Computed values

Compound	Space group	System	Method	Remark	Result
tetragonal Ti₅Mo	P4/mmm, no. 123	-	HSE06	-	volume 16.9 Å3/atom
hexagonal YSi₂	P6/mmm, no. 191	ε_[0001] = +0.8%, uniaxial	HSE06	doubtful: differences from other cells or methods may come from unequal k-meshes, smearings or other settings; without LO-TO splitting	highest-frequency Γ mode without LO–TO splitting 424 cm^-1
SeO2	P42/mbc	+1.5% shear strain between [110] and [001]	GW (G₀W₀@r2SCAN)	-	calculated band gap 5.59 eV
trigonal Ti₃TeO₅	P31m, no. 157	-	r2SCAN+D3(BJ)	-	hole effective mass m_h* harmonically averaged over directions 2.111 m_e
SC16 GaAs	Pa3̄, no. 205	-	N12	-	relative energy vs. the sphalerite-type polymorph 146.2 meV atom⁻¹
hexagonal LiBaP	P6̄m2, no. 187	-	DD-RSH-CAM	-	calculated band gap 1.45 eV
orthorhombic Ba₂CdBiAs	Cmc2₁, no. 36	-	PBE0	-	volume 36.2 Å3/atom
tetragonal ZrTi₂AlB	P4/mmm, no. 123	-	HSEsol	-	volume 16.4 Å3/atom
Ag3ScIn2Te6	C2	-	r2SCAN-L	-	electron band mass 0.28 m_e
trigonal Cd₃SSe₂	P3m1, no. 156	-	PBEsol	-	calculated band gap 0.57 eV
tetragonal ZnSnBi₂	I4̄2d, no. 122	ε_[001] = -0.75%, uniaxial	HSE06	-	volume 34.7 Å3/atom
cubic Rb₂VMnF₆	Fm3̄m, no. 225	-	PBEsol	-	total magnetic moment per atom 0.20 μB/atom